orthorhombic SrCa2Ir in Pnma (spin-orbit: if heavy) was studied in the Boltzmann equation for a metal (r2SCAN, scaled by Ziman's formula, with PBEsol's spin-orbit correction), where its phonon-limited resistivity at 77 K from the Ziman formula (r2SCAN, including any spin-orbit correction) equals 12.01 micro-ohm cm.
Zr10In3Sb3 in P-62m was studied in the Boltzmann equation for a metal (r2SCAN, scaled by Ziman's formula, with PBEsol's spin-orbit correction), where its phonon-limited resistivity at 77 K from the Ziman formula (r2SCAN, including any spin-orbit correction) equals 13.32 micro-ohm cm.
Within the Boltzmann equation for a metal (r2SCAN, scaled by Ziman's formula, with PBEsol's spin-orbit correction), orthorhombic Ta6Mo5Ir in Immm is found to have a phonon-limited resistivity at 77 K from the Ziman formula (r2SCAN, including any spin-orbit correction) of 1.33 micro-ohm cm.
CsCl-type LiHg in Pm-3m was studied in the Boltzmann equation for a metal (r2SCAN, scaled by Ziman's formula, with PBEsol's spin-orbit correction), where its phonon-limited resistivity at 77 K from the Ziman formula (r2SCAN, including any spin-orbit correction) equals 2.73 micro-ohm cm.
hexagonal Zr6ZnBi2 in P-62m was studied in the Boltzmann equation for a metal (r2SCAN, scaled by Ziman's formula, with PBEsol's spin-orbit correction), where its phonon-limited resistivity at 77 K from the Ziman formula (r2SCAN, including any spin-orbit correction) equals 7.50 micro-ohm cm.
Within the Boltzmann equation for a metal (r2SCAN, scaled by Ziman's formula, with PBEsol's spin-orbit correction), tetragonal AuPb2Sn in I-42m is found to have a phonon-limited resistivity at 77 K from the Ziman formula (r2SCAN, including any spin-orbit correction) of 31.09 micro-ohm cm.
ScTaC in Pmmn was studied in the Boltzmann equation for a metal (r2SCAN, scaled by Ziman's formula, with PBEsol's spin-orbit correction), where its phonon-limited resistivity at 77 K from the Ziman formula (r2SCAN, including any spin-orbit correction) equals 2.57 micro-ohm cm.
Y2SiTe in R-3m was studied in the Boltzmann equation for a metal (r2SCAN, scaled by Ziman's formula, with PBEsol's spin-orbit correction), where its phonon-limited resistivity at 77 K from the Ziman formula (r2SCAN, including any spin-orbit correction) equals 4.23 micro-ohm cm.
orthorhombic Nb5W in Cmmm was studied in the Boltzmann equation for a metal (r2SCAN, scaled by Ziman's formula, with PBEsol's spin-orbit correction), where its phonon-limited resistivity at 77 K from the Ziman formula (r2SCAN, including any spin-orbit correction) equals 3.03 micro-ohm cm.
Ba2Pt3 in P-3m1 (spin-orbit: if heavy) was studied in the Boltzmann equation for a metal (r2SCAN, scaled by Ziman's formula, with PBEsol's spin-orbit correction), where its phonon-limited resistivity at 77 K from the Ziman formula (r2SCAN, including any spin-orbit correction) equals 7.08 micro-ohm cm.
Within the Boltzmann equation for a metal (r2SCAN, scaled by Ziman's formula, with PBEsol's spin-orbit correction), cubic CuZn3Te4 in P-43m is found to have a phonon-limited resistivity at 77 K from the Ziman formula (r2SCAN, including any spin-orbit correction) of 7.10 micro-ohm cm.
orthorhombic Sc2SbSe in Pmmn was studied in the Boltzmann equation for a metal (r2SCAN, scaled by Ziman's formula, with PBEsol's spin-orbit correction), where its phonon-limited resistivity at 77 K from the Ziman formula (r2SCAN, including any spin-orbit correction) equals 3.13 micro-ohm cm.